Simulation summary

BaSr2LaRuZnO8 (Amm2) / SevenNet-0 (machine-learned potential) (remark: doubtful: the cell and its end members may not have kept one structure) / energy of mixing from Sr3LaRuZnO8 and Ba3LaRuZnO8 in the Amm2 structure: 5.263 meV/atom